Computed values

At the r²SCAN+rVV10 level, a neutral vacant platinum site (next to 4 Pt and 8 Zn) in RhPt5Zn6 (P2/m) (24-atom supercell, referenced to the pure elements) (remark: doubtful: it includes the strain energy of another functional's geometry) shows a defect formation energy of 1.51 eV. At the PBEsol+D3(BJ) level, a (1 0 0)-oriented surface of BaAl2S4 (I422) (slab thickness = 3.8 Å) shows a calculated energy gap of 2.89 eV. As measured, bulk BaAl2S4 (cubic, Pa-3) has a band gap of 4.1 eV. According to PET-MAD-S 1.6+D3(BJ) (machine-learned potential), Cs2Tl3I4Br (C2/m) has a bulk modulus of 13 GPa. At the optB88-vdW level, Co2Al3 (P-3m1) shows a D(E) averaged from about 0.4 eV below to about 0.4 eV above EF of 0.728 states/eV per atom. At the r²SCAN+D3(BJ)-ATM level, the (110) surface of Sr2OTe (Cmcm) (8.1 Å film) shows a specific surface energy of 0.73 J/m2. At the vdW-DF-cx level, a sheet of V2CdBr6 shows an electron affinity (EA) of 3.32 eV. According to PET-OMAD-S (machine-learned potential), substitutional antimony on the phosphorus site in hexagonal Cu3P (1/6 substitution) has an energy of substitution of 1.14 eV. At the r²SCAN+SOC level, substitutional zinc on the indium site (8-fold site) in La9Ru4In5 (I4/mmm) (1/10 substitution) (remark: doubtful: it includes the strain energy of another functional's geometry) shows an energy of substitution of 0.96 eV.